Calculated properties

Crystal & Space group & Functional & Result \\
\hline
Ca2Au3Zn4In & P-4m2, No. 115 & r2SCAN & n(In 5p) per atom summed over filled states 3.1; occupied In 5p band center relative to the Fermi level -2.98 eV \\
Sc2AgC & R-3m, No. 166 & r2SCAN & n(Sc 3d) per atom summed over filled states 1.7; n(Ag 4d) per atom summed over filled states 9.8; occupied Ag 4d band center relative to the Fermi level -4.87 eV; n(C 2p) per atom summed over filled states 3.5; occupied C 2p band center relative to the Fermi level -2.25 eV \\